Calculated properties

compound  space group  theory  result
Mg3Au4Ga  P4/mmm  r2SCAN meta-GGA  unscreened Drude plasma energy 7.69 eV; smallest principal value of unscreened ħω_p 7.36 eV; LSPR quality factor −ε′/ε″ (λ = 633 nm) 1.5; solar absorptance at zero transmittance 18 %; visible light transmittance of a 10 nm film 18 %; bandwidth of hyperbolic dispersion 0.00 eV
Y6AgGa2  Immm  r2SCAN meta-GGA  unscreened Drude plasma energy 1.31 eV; smallest principal value of unscreened ħω_p 1.04 eV; lowest plasmon energy ħω_pl 12.52 eV; LSPR quality factor −ε′/ε″ (λ = 633 nm) 0.06; solar absorptance at zero transmittance 45 %; visible light transmittance of a 10 nm film 32 %